{"compound": "fcc Cu(111) junction with an B areal density of 12 × 10¹⁸ m⁻² between the two Cu leads", "system": "written bottom/top, close-packed rows ∥, the two leads aligned with each other", "method": "r2SCAN", "remark": "an idealized interface; a lower structure may exist", "net Bader charge per area of the B [e/nm²]": -2.7}